{"compound": "amorphous SiO₂ surface carrying 4.1 × 10¹⁴ OH/cm²", "system": "band of the bend of OH bonded to Si (one mode per cell) at the reacting site before the step O-H* + (O)2MoCl3* → (O)3MoCl2* + HCl (earlier: MoCl5 binds at O-H and loses Cl as HCl, then the grafted group loses Cl as HCl to another O-H), 1.5 nm² surface cell", "method": "PBEsol", "remark": "such values missed their lab check in r2SCAN+rVV10; one small patch, and a learned potential made the glass", "harmonic wavenumber [cm-1]": 1043}
{"compound": "NH₂/H-terminated AlN(101̄0) (one NH₂ on each surface Al, one H on each surface N)", "system": "band of the symmetric N-H stretch of hydrogen-bonded NH2 bonded to Al (one mode per cell) at the reacting site before the step N-H* + N-Hf(NH2)3* → (N)2Hf(NH2)2* + NH3 (earlier: HfCl4 binds at N-H and loses Cl as HCl, then NH3 replaces the grafted group's Cl with NH2, releasing HCl (three times)), 0.9 nm² surface cell", "method": "PBEsol", "remark": "another conformer than in r2SCAN+rVV10", "harmonic wavenumber [cm-1]": 3229}